According to DFT (PBEsol), a (1 0 0)-oriented surface of TiRu₄Ge₃ (I4/mmm) (8.5 Å thick film) has a surface formation energy of 1.80 J m-2. According to DFT (PBEsol), the (110) surface of Y3CoTe (P21/m) (10.4 Å film) has a surface formation energy of 1.23 J m-2. At the r2SCAN meta-GGA level, a (0 0 1)-oriented surface of V₃WCr (C2/m) (11.7 Å thick film) shows a surface formation energy of 3.11 J m-2. According to HSE06 hybrid DFT, the (100) surface of Fe2Pt3 (Fdd2) (9.2 Å film) (remark: doubtful: it includes the strain energy of another functional's geometry) has a surface formation energy of 1.46 J m-2. According to DFT (PBEsol), a (3 1 1)-oriented surface of α-Li₂O (5.5 Å thick film) has a surface formation energy of 1.46 J m-2. According to r2SCAN meta-GGA, a (1 0 0)-oriented surface of RhNi₃ (I4/mmm) (3.5 Å thick film) (remark: doubtful: it includes the strain energy of another functional's geometry) has a surface formation energy of 2.40 J m-2. At the DFT (PBEsol) level, the (11-20) surface of V3Cr2Al2 (R-3m) (10.5 Å film) shows a surface formation energy of 2.55 J m-2. According to PET-MAD-S 1.6 (machine-learned potential), a (1 0 0)-oriented surface of Nb₈Mo (I4/mmm) (9.8 Å thick film) has a surface formation energy of 2.54 J m-2. According to r2SCAN+D3(BJ), a (0 0 1)-oriented surface of ZrNbO₄ (C2/m) (6.4 Å thick film) (remark: doubtful: a missing or small moment may come from starting with too little spin, or none) has a surface formation energy of 1.18 J m-2. According to r2SCAN meta-GGA, the (10-10) surface of Hf6GeAs2 (P-62m) (18.7 Å film) has a surface formation energy of 1.69 J m-2. At the HSE06 hybrid DFT level, a (1 1 0)-oriented surface of ScAuAg (I4mm) (5.0 Å thick film) (remark: doubtful: it includes the strain energy of another functional's geometry) shows a surface formation energy of 1.15 J m-2. At the HSE06 hybrid DFT level, a (1 0 0)-oriented surface of Al₃PAs₂ (C2) (17.8 Å thick film) shows a surface formation energy of 0.89 J m-2. At the HSE06 hybrid DFT level, a (0 0 1)-oriented surface of MgAgCl₃ (P2₁/m) (17.7 Å thick film) (remark: doubtful: it includes the strain energy of another functional's geometry) shows a surface formation energy of 0.03 J m-2. According to HISS, a (1 1 0)-oriented surface of TiGeO₄ (C2/m) (7.0 Å thick film) (remark: doubtful: it includes the strain energy of another functional's geometry) has a surface formation energy of 0.70 J m-2. According to r2SCAN meta-GGA, the (110) surface of La3AgO6 (P2/m) (6.4 Å film) has a surface formation energy of 0.75 J m-2. At the HSE06 hybrid DFT level, a (112̄0)-oriented surface of Zr₄SnPN₂ (P6̄m2) (6.7 Å thick film) (remark: doubtful: it includes the strain energy of another functional's geometry) shows a surface formation energy of 1.79 J m-2. At the AM05 level, the (11-20) surface of La2Pt3PdSn2 (P3m1) (11.5 Å film) (remark: doubtful: it includes the strain energy of another functional's geometry) shows a surface formation energy of 1.25 J m-2. At the r2SCAN meta-GGA level, a (1 1 0)-oriented surface of Mn₄Co₃Ni (P4/mmm) (6.0 Å thick film) shows a surface formation energy of 2.34 J m-2. At the DFT (PBEsol) level, a (0 1 0)-oriented surface of CsClF₂ (C2/m) (12.1 Å thick film) shows a surface formation energy of 0.14 J m-2. At the HISS level, a (0 0 1)-oriented surface of SrPt₂Zn₄ (P4₂/mnm) (10.3 Å thick film) (remark: doubtful: it includes the strain energy of another functional's geometry) shows a surface formation energy of 1.18 J m-2. According to r2SCAN meta-GGA, a (112̄0)-oriented surface of VO (R3̄m) (6.6 Å thick film) has a surface formation energy of 1.33 J m-2. According to r2SCAN meta-GGA, a (0 0 1)-oriented surface of tetragonal CeNbO₄ (5.6 Å thick film) (remark: doubtful: it includes the strain energy of another functional's geometry) has a surface formation energy of 0.65 J m-2. According to DFT-LDA, the (100) surface of CuBiS2 (Fdd2) (3.8 Å film) (remark: doubtful: it includes the strain energy of another functional's geometry) has a surface formation energy of 0.29 J m-2. According to r2SCAN+rVV10, a (112̄0)-oriented surface of Ta₃Ru₄Al (R3̄m) (6.6 Å thick film) (remark: doubtful: it includes the strain energy of another functional's geometry) has a surface formation energy of 2.75 J m-2.